| Formula | Symmetry | System | Method | Remark | Result |
|---|---|---|---|---|---|
| RuTi | Pm3̄m | vacancy-mediated La diffusion, La substituting for Ru together with an Ru vacancy as the initial state, whose lowest-energy solute-vacancy complex places La on an Ti site | PBEsol on r2SCAN geometries | the same calculation in r2SCAN missed its lab check; a structure wasn't relaxed in its final electronic state; may not be converged with the cell's size; an upper bound | diffusion activation energy at constant vacancy concentration 3.30 eV |
| zinc-blende Si₀.₅Ge₀.₅ | - | H–O complex (Hᵢ–Oᵢ), atomically ordered alloy, net magnetization 0 μB/cell (q = +1), 1 μB/cell (q = 0), metastable structure at q = +1 | r²SCAN | one charge is never the lowest (negative U); one vibration describes it poorly; from an extrapolated curve; such values missed their lab check | HR factor, q = +1, starting at the q = 0 geometry 18 |